Simulation summary

Al1 Ga2 In1 P4 (space group P3m1), Tl-for-In substitution, 1 out of 4 by DFT (r2SCAN) => unit-cell edge length a 3.929 Å, length of lattice vector c 13.00 Å, mean distance between the dopant and its 4 nearest neighbours 2.540 Å, relative change in volume per atom 0.355 %
15R-ZnS, Sb-for-Zn substitution (site 2 of 5), with 20% antimony by DFT (r2SCAN) => unit-cell edge length a 3.771 Å, length of lattice vector c 51.39 Å, mean distance between the dopant and its 4 nearest neighbours 2.795 Å, relative change in volume per atom 7.718 %
AlB2-type MgB2 (space group P6/mmm), Mo substituting for Mg, 1 in 8 by DFT (r2SCAN) => unit-cell edge length a 3.058 Å, length of lattice vector c 3.458 Å, mean distance between the dopant and its 12 nearest neighbours 2.440 Å, relative change in volume per atom -2.095 %
orthorhombic LaGaO3, P-for-O substitution (site 2 of 2), 1 out of 24 by DFT (r2SCAN) (remark: doubtful: the cells may differ in a second way, such as a distortion that only some of them made, so their differences needn't come from the stated change) => unit-cell edge length a 5.559 Å, unit cell dimension b 7.902 Å, length of lattice vector c 5.598 Å, mean distance between the dopant and its 2 nearest neighbours 2.233 Å, relative change in volume per atom 3.951 %
Cu3 Fe1 Se4 (space group P-43m) by DFT (PBEsol) => unit-cell edge length a 5.439 Å
AuSbS2 (space group P-1) by DFT (PBEsol) => unit-cell edge length a 4.292 Å, unit cell dimension b 8.849 Å, length of lattice vector c 11.07 Å
palmierite-type Ba3Nb2O8, Ce-for-Nb substitution, 1 out of 4 by DFT (PBEsol) => unit-cell edge length a 6.052 Å, length of lattice vector c 21.41 Å, mean distance between the dopant and its 4 nearest neighbours 2.041 Å, relative change in volume per atom 2.525 %
TiCo4Cu (space group F-43m) by DFT (r2SCAN) (remark: doubtful) => unit-cell edge length a 6.604 Å
Co1 Cu1 Ni2 (space group I4/mmm) by DFT (PBEsol) => unit-cell edge length a 3.490 Å, length of lattice vector c 6.959 Å, theoretical density 9.399 g cm⁻³, mean nearest-neighbour (NN) spacing 2.464 Å, minimum interatomic distance 2.464 Å
Ti2Ru3Ni2Al3 (space group P4mm), Pt substituting for Ni (next to 4 Al, 4 Ni, 2 Ru and 4 Ti), 1 in 8 by DFT (r2SCAN) => unit-cell edge length a 3.034 Å, length of lattice vector c 14.55 Å, mean distance between the dopant and its 14 nearest neighbours 2.791 Å, relative change in volume per atom 0.884 %
Li3 Mn1 O4 (space group Pmn2_1), F-for-O substitution (site 1 of 3), with 12.5% fluorine by hybrid DFT (HSE06) => unit-cell edge length a 6.240 Å, unit cell dimension b 5.469 Å, length of lattice vector c 4.941 Å, mean nearest-neighbor distance d_NN of the dopant site 1.918 Å, relative change in volume per atom 1.678 %
Ag1 Br3 Rb2 (space group Pnma), Pt-for-Ag substitution, 1 out of 8 by DFT (r2SCAN) => unit-cell edge length a 9.504 Å, unit cell dimension b 4.735 Å, length of lattice vector c 18.81 Å, mean distance between the dopant and its 4 nearest neighbours 2.620 Å, relative change in volume per atom 0.142 %
Al1 Co1 Cu6 (space group R-3m), Au-for-Co substitution, 1 out of 4 by DFT (PBEsol) => unit-cell edge length a 4.049 Å, length of lattice vector c 19.94 Å, mean distance between the dopant and its 8 nearest neighbours 2.557 Å, relative change in volume per atom 2.054 %
Al1 Co1 Rh2, (11-20) surface slab, thickness ≈ 8 Å by DFT (PBEsol) => unit-cell edge length a 4.646 Å, unit cell dimension b 8.176 Å, mean nearest-neighbour (NN) spacing 2.428 Å, out-of-plane distance between the outermost atoms 7.064 Å
Chevrel-phase Mo3Te4, I-for-Te substitution (3-fold site), 1 out of 16 by DFT (r2SCAN) => unit-cell edge length a 10.46 Å, length of lattice vector c 11.78 Å, mean distance between the dopant and its 3 nearest neighbours 2.794 Å, relative change in volume per atom 0.228 %
Sr3SiO5 (space group P4/ncc), Ca substituting for Sr (6-fold site), 1 in 12 by hybrid DFT (HSE06) => unit-cell edge length a 6.993 Å, length of lattice vector c 10.69 Å, mean distance between the dopant and its 6 nearest neighbours 2.433 Å, relative change in volume per atom -1.680 %